Computed values

| crystal | space group | system | method | remark | result |
|---|---|---|---|---|---|
| Pt6PdAl | P4/mmm, tetragonal | Co_Pd, 1 in every 4 substituted | LDA | - | DOS near E_F (about ±0.4 eV) 0.989 states/eV per atom; spin polarisation in the vicinity of the Fermi level -9.23 %; total spin magnetic moment of the cell 2.755 Bohr magnetons; largest atomic spin magnetic moment 1.977 Bohr magnetons |
| LaPd4Se2 | P42/mnm, tetragonal | Ba_La, 1 in every 4 substituted | optB86b-vdW | - | DOS near E_F (about ±0.4 eV) 0.527 states/eV per atom |
| Ba2CuZn | P63/mmc, hexagonal | Fe_Cu, 1 in every 8 substituted | LDA | doubtful: it includes the strain energy of another functional's geometry | ΔE_sub 1.49 eV |
| (100)-oriented FePd6Zn5 surface | C2/m, monoclinic | 13.0 Å thick film | HSE06 | - | theoretical energy gap 0.00 eV |